DFT results

| Compound | Symmetry | Theory | Result |
|---|---|---|---|
| Co3OF5 | #31 | r2SCAN+U shifted to the HSE06 gap | refractive index at 589 nm (along a) 1.77; refractive index at 589 nm (along b) 2.01; refractive index at 589 nm (along c) 2.00 |
| Na3CrO4 | P21 | r2SCAN+U shifted to the HSE06 gap | refractive index at 589 nm (along b) 1.75; refractive index at 589 nm (at 21° from c) 1.76; refractive index at 589 nm (at 21° from a) 1.78 |
| Pb4SeBr6 | #44 | r2SCAN+rVV10 shifted to the HSE06 gap | refractive index at 589 nm (along a) 2.72; refractive index at 589 nm (along b) 2.65; refractive index at 589 nm (along c) 2.69 |
| aluminum chloride (AlCl4) | #12 | r2SCAN+rVV10 shifted to the HSE06 gap | refractive index at 589 nm (nearly perpendicular to the ab plane) 1.64; refractive index at 589 nm (along b) 1.65; refractive index at 589 nm (at 9° from a) 1.75 |
| strontium plutonium niobium oxide (SrPuNbO6) | #163 | r2SCAN shifted to the HSE06 gap | refractive index at 589 nm (across c) 2.16; refractive index at 589 nm (along c) 1.91 |
| C13H9ClOS | #4 | r2SCAN+rVV10 shifted to the HSE06 gap | refractive index at 589 nm (at 25° from a) 2.03; refractive index at 589 nm (at 30° from c) 2.12; refractive index at 589 nm (along b) 2.13 |
| thallium palladium fluoride (Tl2PdF8) | #12 | r2SCAN shifted to the HSE06 gap | refractive index at 589 nm (at 37° from c) 1.86; refractive index at 589 nm (along b) 1.88; refractive index at 589 nm (at 22° from a) 2.27 |
| RbInH4 | I41/a | r2SCAN shifted to the HSE06 gap | refractive index at 589 nm (across c) 1.72; refractive index at 589 nm (along c) 1.71 |